Task: estimate the r2SCAN+U result for Li5NiF8 (lithium nickel fluoride) in Cmmm.
Answer: energy offset ΔE to the next same-spin valence band 0.91 eV and splitting between the highest spin-up and highest spin-down valence states 0.83 eV

Q: What does r2SCAN give for Rb2BaNp2O7 (rubidium barium neptunium oxide) in I4/mmm?
A: The energy offset ΔE to the next same-spin valence band is 0.69 eV.

Task: estimate the r2SCAN result for LiAgPdF5 (lithium silver palladium fluoride) in C2/c.
Answer: energy offset ΔE to the next same-spin valence band 0.36 eV

Task: estimate the r2SCAN result for Sr2YCu3O6 (strontium yttrium copper oxide) in P4/mmm.
Answer: energy offset ΔE to the next same-spin valence band 0.00 eV

Task: estimate the r2SCAN+rVV10 result for Tl3Bi2NpSe6 (thallium bismuth neptunium selenide) in C2/m.
Answer: energy offset ΔE to the next same-spin valence band 0.14 eV

Q: What does r2SCAN+U give for SrV(PO4)2 in C2/m?
A: The energy offset ΔE to the next same-spin valence band is 0.56 eV.

Task: estimate the r2SCAN result for Rb2HgPdF6 in Fm-3m.
Answer: energy offset ΔE to the next same-spin valence band 0.76 eV

Task: estimate the r2SCAN+U result for Ba4CaMo3O12 in Immm.
Answer: energy offset ΔE to the next same-spin valence band 0.49 eV

Task: estimate the r2SCAN+U result for CaLaCrVO6 in Pc.
Answer: energy offset ΔE to the next same-spin valence band 0.00 eV

Task: estimate the r2SCAN+U result for SrCaFe2O5 (strontium calcium iron oxide) in Pna2_1.
Answer: energy offset ΔE to the next same-spin valence band 0.00 eV

Q: What does r2SCAN+U give for Tl2MnF6 (thallium manganese fluoride) in Fm-3m?
A: The energy offset ΔE to the next same-spin valence band is 0.00 eV.

Q: What does r2SCAN+rVV10 give for CsCmTe2 in R-3m?
A: The energy offset ΔE to the next same-spin valence band is 0.00 eV.